FeAlCrO4 (P4122, tetragonal)
functional: r2SCAN meta-GGA
bulk modulus K: 214 GPa

Sr2Ga3Ge (Fmmm, orthorhombic), (110) surface plane
functional: r2SCAN meta-GGA
γ_surf: 0.90 J m⁻²

Hf5Ge4 (P41212, tetragonal)
functional: r2SCAN meta-GGA
G-modulus: 78 GPa
Young's modulus: 198 GPa

Er3CoI3 (P21/m), (201) surface, no spin
functional: r2SCAN+rVV10
electron work function: 3.47 eV

Ca3Ag3Zn8 (Immm, orthorhombic), (123) surface plane
functional: RPBE
remark: relaxed again to a volume 9% larger than its try's
DFT-RPBE adsorption energy E_ads of N: -0.09 eV

GdBi5Ge6Te15 (P31m), (10-12) surface
functional: r2SCAN+rVV10
remark: perhaps lowered by a distortion
γ_surf: 0.43 J m⁻²

Cr3Fe (P4/mmm)
functional: r2SCAN meta-GGA
computed energy gap: 0.00 eV

Sc2HfPt3SnSb2 (I-4m2, tetragonal), (001) surface plane
functional: r2SCAN+rVV10
semilocal ionisation potential IP = E_vac − EV: 4.19 eV
χ (semilocal DFT): 3.38 eV

ScPt6Zn (P4/mmm, tetragonal), (111) surface plane
functional: r2SCAN meta-GGA
γ_surf: 1.97 J m⁻²

Li2Sb(AsF6)F6 (R-3, rhombohedral)
functional: r2SCAN+rVV10
computed energy gap: 6.31 eV

Sr32PbGe7N32 (C2, monoclinic), (13-1) surface plane
functional: r2SCAN meta-GGA
γ_surf: 0.79 J m⁻²

tetragonal Pt3Al (P4/mbm, tetragonal), (101) surface plane
functional: r2SCAN meta-GGA
remark: on (101), O next to Al, H to Pt
r2SCAN H2O* dissociation barrier: 0.48 eV
r2SCAN saddle-point energy for H2O dissociation: -0.26 eV
r²SCAN co-adsorption energy of adjacent H2O fragments: -0.94 eV

CoGa3 (Cmmm, orthorhombic)
functional: r2SCAN meta-GGA
bulk modulus K: 109 GPa

BaSr2O3 (P-3m1, trigonal)
functional: HSE06 hybrid DFT
computed energy gap: 4.15 eV

Na3AlTe3 (Pnma)
functional: r2SCAN+rVV10
computed smallest direct gap: 1.55 eV

half-Heusler LiGaSn, (110) surface plane
functional: r2SCAN meta-GGA
electron work function: 4.19 eV